formula	symmetry	theory	result
Rb16K7CuRh8Cl48	Cm	HSEsol	ρ_calc 2.77 g cm⁻³; decomposition energy (negative if stable) 11 meV atom⁻¹
Li2 Se3 Sn2	P2_1/c, monoclinic	r2SCAN+rVV10	ρ_calc 4.74 g cm⁻³; decomposition energy (negative if stable) 86 meV atom⁻¹; cohesive energy E_c 3.41 eV/atom